First-principles data

| Compound | Space group | Case | Theory | Remark | Result |
|---|---|---|---|---|---|
| Ba6NiCu | P-31c, no. 163 | barium diffusing interstitially, path: the easiest | r2SCAN on a learned potential's paths | - | migration barrier 0.06 eV |
| rutile titania | - | titanium-vacancy-assisted migration of titanium-site aluminum, q = -5 | CCSD(T) embedded in RPA+ | The guest and the vacancy have formal charges of one sign, so they may repel, and be kept together only by the definition; this method missed its lab check | migration barrier (in all three dimensions) 1.89 eV |
| CdTe | - | In migration by the interstitial mechanism, zinc-blende, charge +3 | hybrid DFT (HSE06) | In r2SCAN a form with the displaced host atom further from the guest, or the host further rearranged, lies up to 0.6 eV below the lowest compact form; this method missed its lab check | migration barrier (in all three dimensions) 0.96 eV |
| orthorhombic perovskite lead zirconium oxide | Pbam, no. 55 | lead vacancy (Va(Pb)) diffusion, ion charge: 2, path: the easiest | r2SCAN on a learned potential's paths | - | migration barrier 2.86 eV |
| bulk 2H-tungsten disulphide | - | arsenic diffusing interstitially, q = +1, unpaired electrons: 2 | hybrid DFT (HSE06) | r2SCAN's barrier changed by -0.22 eV from the smaller supercell to the larger, so it may not be converged in the cell's size | migration barrier (within the (0 0 1) plane) 0.15 eV |
| hexagonal lanthanum(III) oxide | - | platinum diffusing interstitially, q = +2 | DFT (r2SCAN) | - | migration barrier (within the (0 0 1) plane) 1.84 eV; upper bound on the migration barrier (in all three dimensions) 3.23 eV |
| TiSi2 | Fddd | In migration by the vacancy mechanism, C54, on Ti's site, paired with a vacancy of Ti | DFT (r2SCAN) | - | migration barrier (along [1 0 1]) 4.07 eV; upper bound on the migration barrier (in all three dimensions) 4.20 eV |
| magnesia | - | oxygen-vacancy-assisted migration of oxygen-site nitrogen, q = -1 | DFT (r2SCAN) | - | migration barrier (in all three dimensions) 5.23 eV; top of the highest hop in which the guest moves 5.23 eV |
| Ga2O3 | C2/m | Fe migration by the interstitial mechanism, β-phase, charge +2, unpaired electrons: 4 | DFT (r2SCAN) | - | migration barrier (along [0 1 0]) 0.28 eV; upper bound on the migration barrier (within the (2 0 -1) plane) 1.04 eV; upper bound on the migration barrier (in all three dimensions) 1.19 eV |
| 4H-carborundum | - | germanium diffusing interstitially, q = 0 | CCSD(T) embedded in RPA+ | this method missed its lab check | migration barrier (within the (0 0 1) plane) 1.79 eV |
| zircon-type ZrSiO4 | - | palladium diffusing interstitially, q = +2 | hybrid DFT (HSE06) | - | migration barrier (along [0 0 1]) 0.92 eV |
| aluminium arsenide | - | aluminum-vacancy-assisted migration of aluminum-site magnesium, q = -4 | hybrid DFT (HSE06) | The guest and the vacancy have formal charges of one sign, so they may repel, and be kept together only by the definition; In r2SCAN a form with the empty site further from the guest, or the host further rearranged, lies up to 0.3 eV below the lowest compact form; The r2SCAN search in 216 sites also met a path whose top is at only about 1.5 eV | migration barrier (in all three dimensions) 1.80 eV; top of the highest hop in which the guest moves 0.90 eV |